Calculated properties

ordered CdGeAs₀.₅P₁.₅ (C2) by LDA -> formation energy -0.08 eV/atom
Zr3Ti2Ag (P4/mmm), (110) surface, 10.8 Å film by WC -> work function 3.32 eV